compound	case	method	remark	result
substitutional nitrogen impurity (N_O) in amorphous InGaZnO4	where the removed O had bonds to Ga (1.86 Å), In (2.17 Å) and Zn (2.18 and 2.19 Å)	r²SCAN	a learned potential made the glass; not checked against measurements, and a related check on crystals missed; a single hole may be bound too weakly; one site in one model	effective correlation energy U_eff -0.06 eV
an interstitial O2 molecule in amorphous In-Zn oxide (In:Zn = 2:1)	at a site beside a void where it rests at charge 0 as a triplet O2 molecule, with O bonded to Zn at 2.20 Å, and O bonded to Zn at 2.22 Å	HSE06 (relaxed in HSE06)	a learned potential made the glass; not checked against measurements, and a related check on crystals missed; one site in one model; includes a lasting rearrangement of the glass	effective correlation energy U_eff 0.22 eV
O at an interstitial site in amorphous In-Zn oxide (In:Zn = 1:5 at. ratio)	at a site where it rests at charge 0 as a peroxide ion, with O bonded to Zn at 1.99 Å, In at 2.21 Å, and O bonded to Zn at 2.03 Å, In at 2.20 Å, In at 2.47 Å	r²SCAN	a learned potential made the glass; not checked against measurements, and a related check on crystals missed; a single hole may be bound too weakly; one site in one model; includes a lasting rearrangement of the glass	effective correlation energy U_eff -0.20 eV
interstitially incorporated H close to where an amorphous HfO2 film meets a single layer of WSe2	0.4 Å into the monolayer WSe2 from interface 1, bonded to 1 O at charge +1, bonded to 1 Hf at charge -1	HSE06+D3(BJ)	one site in one model; its depth differs with its charge; this method missed its lab check	effective U for charge state 0 -2.92 eV
N on O's site in amorphous In-Ga-Zn oxide (In:Ga:Zn = 1:3:2)	at an O site originally bonded to Ga at 1.89 Å, Zn at 1.99 Å, Zn at 1.99 Å, Zn at 2.00 Å	r²SCAN	a learned potential made the glass; not checked against measurements, and a related check on crystals missed; a single hole may be bound too weakly; one site in one model	effective correlation energy U_eff -0.13 eV
N_O in amorphous In-Ga-Zn-O (In:Ga:Zn = 2:1:2)	O site, first coordination shell in the undefected structure: 2 Ga (1.82, 1.85 Å) + 1 Zn (1.98 Å)	HISS	a learned potential made the glass; not checked against measurements, and a related check on crystals missed; a single hole may be bound too weakly; one site in one model	effective correlation energy U_eff 0.17 eV
N_O in amorphous In-Ga-Zn-O (In:Ga:Zn = 2:3:1)	O site, first coordination shell in the undefected structure: 2 Ga (1.84, 1.85 Å) + 1 In (2.16 Å)	r²SCAN	a learned potential made the glass; not checked against measurements, and a related check on crystals missed; a single hole may be bound too weakly; one site in one model; the holes would rather be in the valence band	effective correlation energy U_eff 1.08 eV
interstitial C near the interface of SiO2 on 4H-SiC(11-20)	2.2 Å into the amorphous SiO2 from interface 1, bonded to 1 O + 1 Si at charge +2, bonded to 1 O + 2 Si at charge -2	TASK	one site in one model; includes a wider rearrangement of the stack; not converged with the cell's size; the same calculation in HSE06 missed its lab check	effective U for charge state -1 0.25 eV
interstitial O2 molecule in 4:2:3 amorphous In-Ga-Zn oxide (ratio In:Ga:Zn)	site next to a void, relaxing at q = 0 to triplet O2 with no O–metal bonds	HISS	a learned potential made the glass; not checked against measurements, and a related check on crystals missed; one site in one model	effective correlation energy U_eff 0.73 eV
N on O's site in amorphous Ga-Zn oxide (Ga:Zn = 1:5)	at an O site originally bonded to Zn at 1.85 Å, Zn at 1.94 Å, Zn at 2.02 Å, Zn at 2.44 Å	r²SCAN	a learned potential made the glass; not checked against measurements, and a related check on crystals missed; a single hole may be bound too weakly; one site in one model; includes a lasting rearrangement of the glass	effective correlation energy U_eff 0.26 eV
dangling bond on a Ga atom back-bonded to two As and one O, near the interface between Al2O3 and In0.5Ga0.5As(001) terminated by cations	In0.5Ga0.5As side, 0.4 Å from interface 1, i.e. the upper (001) face of In0.5Ga0.5As with cation termination meeting Al2O3	r²SCAN	one site in one model; the same calculation in HSE06 failed its lab check on Si and SiC	effective U for charge state 0 0.17 eV
molecular O2 at an interstitial site in a-In-Zn-O (In:Zn atomic ratio 1:1)	site next to a void, relaxing at q = 0 to triplet O2 with no O–metal bonds	r²SCAN	a learned potential made the glass; not checked against measurements, and a related check on crystals missed; one site in one model	effective correlation energy U_eff -0.11 eV
oxygen vacancy near the a-HfO2/a-Al2O3 interface	distance to interface 2 = 1.0 Å, in a-Al2O3, nearest neighbors 2 × Al, 1 × Hf	TASK	one site in one model; not converged with the cell's size; a lower structure may be missing; the same calculation in HSE06 missed its lab check	effective U for charge state +1 -1.35 eV
interstitial O in amorphous In-Ga oxide (In:Ga = 1:2)	at a site where it rests at charge 0 as a peroxide ion, with O bonded to Ga at 1.91 Å, Ga at 1.94 Å, and O bonded to Ga at 1.99 Å, Ga at 2.03 Å	r²SCAN	a learned potential made the glass; not checked against measurements, and a related check on crystals missed; a single hole may be bound too weakly; one site in one model	effective correlation energy U_eff -0.47 eV
N_O in amorphous In-Ga-Zn-O (In:Ga:Zn = 1:2:1)	O site, first coordination shell in the undefected structure: 2 Ga (1.85, 1.86 Å) + 1 In (2.22 Å)	HISS	a learned potential made the glass; not checked against measurements, and a related check on crystals missed; a single hole may be bound too weakly; one site in one model; includes a lasting rearrangement of the glass	effective correlation energy U_eff 0.53 eV
nitrogen vacancy (V_N) in the vicinity of the Si3N4/Si(001) interface	0.1 Å from interface 1 into the Si, bonded to 3 Si atoms	TASK	one site in one model; the same calculation in HSE06 missed its lab check	effective U for charge state 0 0.43 eV